Calculated properties

formula & space group & method & hyperbolic bandwidth [eV] & mean interband ε″ (800–2500 nm) \\
\hline
BiZr2O2 & I4/mmm & r2SCAN meta-GGA & 0.08 & 12 \\
Mg7Al13 & P-3m1 & r2SCAN meta-GGA & 0.00 & 107 \\
ScNi2Cu4 & I4/mmm & r2SCAN meta-GGA & 0.00 & 55 \\
CaYPt & C2/m & r2SCAN meta-GGA & 0.00 & 30 \\
SrPdSnGe2 & I4mm & r2SCAN meta-GGA & 0.00 & 24 \\
Nb5V2Mo4 & C2/m & r2SCAN meta-GGA & 0.00 & 44 \\
Rh5SnGe & P4/mmm & r2SCAN meta-GGA & 0.00 & 54 \\
Y2Rh5B4 & Fmmm & r2SCAN meta-GGA & 0.00 & 31 \\
Cu2RuGa & P4/mmm & r2SCAN meta-GGA & 0.00 & 24 \\
TbRh2Si2 & I4/mmm & r2SCAN meta-GGA & 0.00 & 32 \\
Ni5Si3 & C2/c & r2SCAN meta-GGA & 0.00 & 39 \\
La3Rh7Sn2 & R-3m & r2SCAN meta-GGA & 0.00 & 53 \\
SrAu2GaAl & P4/nmm & r2SCAN meta-GGA & 0.00 & 48 \\
Pt3Zn3Ga & R-3m & r2SCAN meta-GGA & 0.00 & 56 \\
LaGa2Ge & P4/mmm & r2SCAN meta-GGA & 0.00 & 48 \\
SrAg2Si2 & P4/nmm & r2SCAN meta-GGA & 0.00 & 26 \\
Sc3Pd & Pnma & r2SCAN meta-GGA & 0.00 & 29 \\
CaAu4Al2 & I4/mmm & r2SCAN meta-GGA & 0.00 & 41 \\
MnNi2 & I41/amd & r2SCAN meta-GGA & 0.00 & 27 \\
Ca2PdCuSb2 & P-6m2 & r2SCAN meta-GGA & 0.45 & 8.0 \\
Sc6NbTe2 & P-62m & r2SCAN meta-GGA & 0.00 & 31 \\
MgTa6C3S6 & C2/m & r2SCAN meta-GGA & 1.28 & 8.7 \\
Y2InS & R-3m & r2SCAN+rVV10 & 0.00 & 22 \\
Sc2RuGe & P4/mmm & r2SCAN meta-GGA & 0.00 & 28 \\